Computed values

low-density a-InGaZnO4 (ρ = 4.75 g/cm³), O atom (bonded to 2 In and 1 Ga at 1.83 to 2.13 Å), quenched structure 8, no defects by r2SCAN meta-GGA (remark: such values missed their lab check; a learned potential made the glass) -> quadrupole coupling C_Q of ¹⁷O 4.32 MHz, field-gradient asymmetry η 0.19